bare Si(111), with adatoms and rest atoms (2×2), etch step SF6(g) → 2 F (each on 1 Si) + SF4 (near the surface, with no covalent bond to it), with the surface's Si-Si parted (SF6 breaking its S-F bond), 1.54 nm² cell
functional: r2SCAN+rVV10
fluorine-sulfur distance in the transition-state geometry, for the bond that breaks: 1.84 Å
lower bound on the magnitude of the transition-state imaginary frequency: 396 cm-1